Computed values

A surface N atom (bonded to 2 H and Si, and to Cl of the adsorbate; 0.9 Å below the adsorbate-free surface's top heavy atom) beside intact adsorbed Cl2 on amorphous Si₃N₄ with NH₂ and NH surface densities of 4.3 and 4.3 nm⁻², respectively (adsorbed at a surface density of 0.86 × 10¹⁴ per cm²) was studied in PBEsol ΔSCF on r2SCAN+rVV10 geometries (remark: its lab check passed, but had no case like this; one small patch, and a learned potential made the glass; the surface is metastable, as it has a lower form), where its N 1s core-electron binding energy (CEBE) from the adsorbate-free substrate's vacuum level on a scale anchored to one measured line equals 403.31 eV and its EB(N 1s) − EB(substrate N 1s) equals 2.15 eV. Within PBEsol ΔSCF on r2SCAN+rVV10 geometries, an N atom (in C6H18N3Si; bonded to 2 C and Si) of reacted SiH(NMe2)3 (split into C6H18N3Si (on Al and Ni) and H (on Ni)) on bare NiAl(110) (coverage 1.08 per nm²) (remark: its lab check passed, but had no case like this; other products may be lower; the hole is probably overscreened in this small cell) is found to have a N 1s core-level binding energy (CLBE, Fermi-level reference, aligned to one measured peak) of 398.95 eV. An N atom (bonded to 2 H and C, and to Si of the surface) of intact adsorbed tBuNH2 on bare (100)-oriented silicon surface with asymmetric dimers in a primitive (2×2) pattern (adsorbed at a surface density of 0.85 × 10¹⁴ per cm²) was studied in HSE06 ΔSCF on r2SCAN+rVV10 geometries, where its N 1s core-electron binding energy (CEBE) from the adsorbate-free substrate's vacuum level on a scale anchored to one measured line equals 406.03 eV. Within PBEsol ΔSCF on r2SCAN+rVV10 geometries, an N atom (in C6H18N3Si; bonded to 2 C and Si; accepting an H bond from O; one of 3 alike) of reacted SiH(NMe2)3 (split into C6H18N3Si (on O) and H (on Ga)) on amorphous InGaZnO4 with 6.9 OH per nm² (coverage 0.86 per nm²) (remark: its lab check passed, but had no case like this; one small patch, and a learned potential made the glass; the surface is metastable, as it has a lower form; other products may be lower) is found to have a N 1s core-electron binding energy (CEBE) from the adsorbate-free substrate's vacuum level on a scale anchored to one measured line of 403.65 eV. Within PBEsol ΔSCF on r2SCAN+rVV10 geometries, an N atom (in F4H2NW; bonded to 2 H and W) of the adsorbed product of the step O-WF5* + NH3 → O-WF4(NH2)* + HF (earlier: WF6 binds at O-H and loses F as HF) on α-cristobalite SiO₂(101) surface with 4.9 single silanol groups per nm² (adsorbed at a surface density of 0.61 × 10¹⁴ per cm²) (remark: its lab check passed, but had no case like this; the product may have lower forms) is found to have a N 1s core-electron binding energy (CEBE) from the adsorbate-free substrate's vacuum level on a scale anchored to one measured line of 404.63 eV. An N atom (bonded to N) of intact adsorbed N2 on Ir(111)-(2×2) with 0.25 ML of O in fcc sites (adsorbed at a surface density of 0.98 × 10¹⁴ per cm²) was studied in r2SCAN ΔSCF on r2SCAN+rVV10 geometries, where its N 1s core-level binding energy (CLBE, Fermi-level reference, aligned to one measured peak) equals 398.98 eV. An N atom (bonded to 3 O) of gaseous nitric acid (HNO3) (isolated molecule) was studied in RPBE ΔSCF on r2SCAN+rVV10 geometries, where its N 1s photoelectron peak position on a vacuum-referenced binding-energy scale calibrated with one experimental line equals 413.99 eV and its N 1s BE shift from N with 3 bonded H neighbors in NH₃ vapor equals 8.47 eV. An N atom (bonded to O, and to 2 Si and Ti of the surface) of intact adsorbed NO on bare C54-TiSi2(001) (coverage 0.64 per nm²) was studied in PBEsol ΔSCF on r2SCAN+rVV10 geometries (remark: its lab check passed, but had no case like this; the thin slab distorts; the surface is metastable, as it has a lower form; at best metastable, as a reacted form is lower), where its N 1s core-level binding energy (CLBE, Fermi-level reference, aligned to one measured peak) equals 398.88 eV. Within RPBE ΔSCF on r2SCAN+rVV10 geometries, an N atom (in C4H12N2Si; bonded to 2 C and Si) of reacted SiH2(NMe2)2 (split into C4H12N2Si (on O and Ru) and 2 × H (on Ru)) on Ru(0001) with one hcp-bound O atom per four top-layer Ru atoms (2×2 periodicity) (adsorbed at a surface density of 0.99 × 10¹⁴ per cm²) (remark: its lab check passed, but had no case like this; other products may be lower) is found to have a N 1s core-level binding energy (CLBE, Fermi-level reference, aligned to one measured peak) of 398.10 eV. An N atom (bonded to 2 C and Si, and to Hf of the surface) of intact adsorbed SiMe3(NMe2) on HfO₂ (amorphous, 6.7 surface OH per nm²) (adsorbed at a surface density of 0.84 × 10¹⁴ per cm²) was studied in HSE06 ΔSCF on r2SCAN+rVV10 geometries (remark: its lab check passed, but had no case like this; one small patch, and a learned potential made the glass), where its N 1s core-electron binding energy (CEBE) from the adsorbate-free substrate's vacuum level on a scale anchored to one measured line equals 403.53 eV. An N atom (bonded to 2 C and Si, and to Mo of the surface; one of 2 alike) of intact adsorbed SiMe2(NMe2)2 on pristine molybdenum (110) substrate (adsorbed at a surface density of 0.89 × 10¹⁴ per cm²) was studied in r2SCAN ΔSCF on r2SCAN+rVV10 geometries (remark: its lab check passed, but had no case like this; at best metastable, as a reacted form is lower), where its N 1s core-level binding energy (CLBE, Fermi-level reference, aligned to one measured peak) equals 399.91 eV. An N atom (bonded to 2 C and Si, and to Al of the surface) of intact adsorbed SiH3(NiPr2) on amorphous Al₂O₃ with 7.2 F atoms/nm² (adsorbed at a surface density of 0.90 × 10¹⁴ per cm²) was studied in PBEsol ΔSCF on r2SCAN+rVV10 geometries (remark: its lab check passed, but had no case like this; one small patch, and a learned potential made the glass; the surface is metastable, as it has a lower form; a bond of the surface opens), where its N 1s core-electron binding energy (CEBE) from the adsorbate-free substrate's vacuum level on a scale anchored to one measured line equals 406.04 eV. Within r2SCAN ΔSCF on r2SCAN+rVV10 geometries, a surface N atom (bonded to 3 Al, and to Al of the adsorbate; level with the adsorbate-free surface's top heavy atom) beside intact adsorbed AlMe2Cl on clean AlN(101̄0) surface (adsorbed at a surface density of 1.08 × 10¹⁴ per cm²) (remark: its lab check passed, but had no case like this; at best metastable, as a reacted form is lower) is found to have a N 1s core-electron binding energy (CEBE) from the adsorbate-free substrate's vacuum level on a scale anchored to one measured line of 401.34 eV, an EB(N 1s) − EB(substrate N 1s) of 0.23 eV, an initial-state contribution to the substrate-referenced nitrogen 1s binding-energy shift of 0.01 eV and a final-state component of the N 1s CLS (referenced to the substrate line) of 0.22 eV. Within r2SCAN ΔSCF on HSE06 geometries, an N atom (bonded to 3 Si at 1.76 to 1.79 Å; 1.8 Å from the defect's centre; 0.9 Å into the 4H-SiC from the interface) at a Si dangling bond (backed by two C and one N) (charge 0; spin moment 1 μB; 0.7 Å into the 4H-SiC from the interface) in a stack of SiO₂/4H-SiC(112̄0) system with nitrogen incorporation (remark: atoms' shifts narrowly missed their lab check; one small model of the interface; the mean of any spin-split line) is found to have a N 1s core-electron binding energy (CEBE) from the 4H-SiC VBM, with one-line calibration to experiment of 396.42 eV. An N atom (in C6H18HfN3; bonded to 2 C and Hf; one of 3 alike) of the adsorbed product of the step O-H* + Hf(NMe2)4 → O-Hf(NMe2)3* + HNMe2 on O-terminated TiN(111) (1 ML of O on the sites of the next N layer, with H on one third of the O atoms) (adsorbed at a surface density of 1.08 × 10¹⁴ per cm²) was studied in PBEsol ΔSCF on r2SCAN+rVV10 geometries (remark: its lab check passed, but had no case like this; an idealized termination; the product may have lower forms; the hole is probably overscreened in this small cell), where its N 1s core-level binding energy (CLBE, Fermi-level reference, aligned to one measured peak) equals 398.80 eV and its EB(N 1s) − EB(substrate N 1s) equals 1.37 eV. An N atom (bonded to 3 C, and to Si of the surface) of intact adsorbed NMe3 on Si-terminated bare CoSi₂(111) surface (outermost trilayer Si-Co-Si) (adsorbed at a surface density of 0.91 × 10¹⁴ per cm²) was studied in r2SCAN ΔSCF on r2SCAN+rVV10 geometries (remark: its lab check passed, but had no case like this), where its N 1s core-level binding energy (CLBE, Fermi-level reference, aligned to one measured peak) equals 400.59 eV.